Computed values

Rb4ZnF6 in R-3c, #167 / DFT-r2SCAN / nearest-neighbour Zn–F distance: 2.07 Å / nearest-neighbour Rb–F distance: 2.71 Å
ScPaTiO6 in P-31c / DFT-r2SCAN / nearest-neighbour Ti–O distance: 1.97 Å / nearest-neighbour Sc–O distance: 2.09 Å / nearest-neighbour Pa–O distance: 2.20 Å
lithium hexahydroaluminate in P2_1/c, #14 / DFT-r2SCAN / nearest-neighbour Al–H distance: 1.72 Å / nearest-neighbour Li–H distance: 1.86 Å
Co3Ir5 in Cmmm, #65 / DFT-r2SCAN / nearest-neighbour Co–Ir distance: 2.59 Å / closest Ir–Ir contact distance: 2.64 Å
Sr2Rh3PtSn4 in P-4m2, #115 / DFT-r2SCAN / nearest-neighbour Rh–Sn distance: 2.62 Å / nearest-neighbour Pt–Sn distance: 2.66 Å / nearest-neighbour Sr–Rh distance: 3.46 Å
WRhIr4 in Cmmm / DFT-r2SCAN / nearest-neighbour W–Ir distance: 2.66 Å / nearest-neighbour Rh–Ir distance: 2.67 Å / closest Ir–Ir contact distance: 2.71 Å
ZrZn16 in Cmcm, #63 / DFT-r2SCAN / closest Zn–Zn contact distance: 2.48 Å / nearest-neighbour Zr–Zn distance: 2.80 Å
Ba2Mg6Al in C2/m / DFT-r2SCAN / nearest-neighbour Mg–Al distance: 2.84 Å / closest Mg–Mg contact distance: 2.97 Å / nearest-neighbour Ba–Mg distance: 3.64 Å
CaAg7Al5 in Imm2, #44 / DFT-r2SCAN / nearest-neighbour Ag–Al distance: 2.66 Å / closest Al–Al contact distance: 2.68 Å / nearest-neighbour Ca–Ag distance: 3.08 Å
Cs2Pu3O8(SeO3)2 in P-1, #2 / DFT-r2SCAN / nearest-neighbour Se–O distance: 1.69 Å / nearest-neighbour Pu–O distance: 1.77 Å / nearest-neighbour Cs–O distance: 3.02 Å
ScTa5Ru6 in Cmmm, #65 / DFT-r2SCAN / nearest-neighbour Ta–Ru distance: 2.72 Å / nearest-neighbour Sc–Ru distance: 2.74 Å
TiMn6Ge6 in P6/mmm, #191 / DFT-r2SCAN / nearest-neighbour Mn–Ge distance: 2.50 Å / nearest-neighbour Ti–Ge distance: 2.67 Å